Simulation summary

NaInW2O8 (P2/c), electrons / r2SCAN with spin–orbit coupling (remark: The electrons are so heavy that they may hop rather than move in bands, which the calculation assumes) / highest power factor over relaxation time (300 K) 13 ×10¹⁰ W/(m K² s) / highest power factor over relaxation time (600 K) 16 ×10¹⁰ W/(m K² s) / highest power factor over relaxation time (900 K) 15 ×10¹⁰ W/(m K² s)